{"compound": "4H-SiC", "system": "Cu on the Si site (CuSi), 4H polytype, charge 0, spin 3/2, on the hexagonal site of Si, about C3v symmetry, nucleus: Cu with 4 C at 2.01 to 2.02 Å, part of the defect and with the most spin", "method": "PBEsol on HSE06 geometries", "remark": "transition-metal guests' couplings missed their lab check; much of the isotropic part may be the PAW potential's error; the orbital term is left out, and may be large", "isotropic ⁶³Cu HFCC [MHz]": -68.5}
{"compound": "monoclinic HfO2", "space_group": "P21/c", "system": "interstitial Cu, charge +2, spin 1/2, about Ci symmetry, nucleus: Cu with 4 O at 1.90 to 1.91 Å and 2 Hf at 2.55 Å, part of the defect and with the most spin", "method": "r²SCAN on HSE06 geometries", "remark": "transition-metal guests' couplings missed their lab check; much of the isotropic part may be the PAW potential's error; the orbital term is left out, and may be large", "isotropic ⁶³Cu HFCC [MHz]": -352}
{"compound": "Si", "system": "Cu–Zn complex (Cu_i–Zn_Si), charge 0, spin 1/2, about Cs symmetry, nucleus: Cu with 1 Zn at 2.32 Å and 7 Si at 2.52 to 2.89 Å, part of the defect, 2.53 Å from the atom with the most spin", "method": "DD-PBE0 on HSE06 geometries", "remark": "transition-metal guests' couplings missed their lab check; much of the isotropic part may be the PAW potential's error; the orbital term is left out, and may be large", "isotropic ⁶³Cu HFCC [MHz]": -63.7}
{"compound": "alpha-quartz SiO2", "space_group": "P3221", "system": "Al on Si's site next to interstitial Cu, charge +1, spin 1/2, about C1 symmetry, nucleus: Cu with 3 O at 1.86 to 1.99 Å, part of the defect and with the most spin", "method": "HSE06", "remark": "transition-metal guests' couplings missed their lab check; much of the isotropic part may be the PAW potential's error; the orbital term is left out, and may be large", "isotropic ⁶³Cu HFCC [MHz]": -61.0}
{"compound": "diamond (C)", "system": "substitutional Cu (CuC), charge -2, spin 1/2, about Cs symmetry, nucleus: Cu with 6 C at 1.78 to 2.49 Å, part of the defect and with the most spin", "method": "PBEsol on HSE06 geometries", "remark": "transition-metal guests' couplings missed their lab check; much of the isotropic part may be the PAW potential's error; the orbital term is left out, and may be large", "isotropic ⁶³Cu HFCC [MHz]": -16.6}
{"compound": "Hf1 O4 Zr1", "space_group": "Pc", "system": "Cu on the Hf site (CuHf), polar orthorhombic phase, Hf and Zr in alternate (001) planes, charge +2, spin 3/2, about C1 symmetry, nucleus: Cu with 4 O at 1.80 to 1.87 Å, part of the defect, 2.78 Å from the atom with the most spin", "method": "PBEsol on HSE06 geometries", "remark": "transition-metal guests' couplings missed their lab check; a lower, rearranged state exists", "isotropic ⁶³Cu HFCC [MHz]": -0.84, "⁶³Cu anisotropic HFCC T with A∥ = A_iso + 2T [MHz]": 2.84}
{"compound": "Ga1 N1", "system": "Cu on the Ga site (CuGa), charge +1, spin 3/2, about C3v symmetry, nucleus: Cu with 4 N at 1.96 Å, part of the defect and with the most spin", "method": "r²SCAN on HSE06 geometries", "remark": "transition-metal guests' couplings missed their lab check; much of the isotropic part may be the PAW potential's error; the orbital term is left out, and may be large", "isotropic ⁶³Cu HFCC [MHz]": -187}
{"compound": "β-Ga2O3", "space_group": "C2/m", "system": "Cu on the Ga site (CuGa), charge +1, spin 3/2, on the Ga site with 6 O at a mean 2.00 Å, about Cs symmetry, nucleus: Cu with 6 O at 1.94 to 2.03 Å, part of the defect and with the most spin", "method": "PBEsol on HSE06 geometries", "remark": "transition-metal guests' couplings missed their lab check; not a gapped ground state in this method; much of the isotropic part may be the PAW potential's error; the orbital term is left out, and may be large", "isotropic ⁶³Cu HFCC [MHz]": -130}
{"compound": "anatase TiO2", "space_group": "I41/amd", "system": "Cu on Ti's site, charge +1, spin 2, about Cs symmetry, nucleus: Cu with 6 O at 1.94 to 2.04 Å, part of the defect and with the most spin", "method": "r²SCAN on HSE06 geometries", "remark": "transition-metal guests' couplings missed their lab check; a lower, rearranged state exists; much of the isotropic part may be the PAW potential's error; the orbital term is left out, and may be large", "isotropic ⁶³Cu HFCC [MHz]": -141}
{"compound": "bixbyite In2O3", "space_group": "Ia-3", "system": "Cu on In's site, charge +1, spin 3/2, on the In site with 6 O at a mean 2.18 Å, about C1 symmetry, nucleus: Cu with 6 O at 1.99 to 2.08 Å, part of the defect and with the most spin", "method": "DD-PBE0 on HSE06 geometries", "remark": "transition-metal guests' couplings missed their lab check; the ground state is unsure; much of the isotropic part may be the PAW potential's error; the orbital term is left out, and may be large", "isotropic ⁶³Cu HFCC [MHz]": -212}
{"compound": "O1 Zn1", "system": "Cu on the Zn site (CuZn), charge 0, spin 1/2, about Cs symmetry, nucleus: Cu with 4 O at 1.89 to 2.01 Å, part of the defect and with the most spin", "method": "HSE06", "remark": "transition-metal guests' couplings missed their lab check; much of the isotropic part may be the PAW potential's error; its structure isn't quite that of the measured centre; the orbital term is left out, and may be large", "isotropic ⁶³Cu HFCC [MHz]": -221}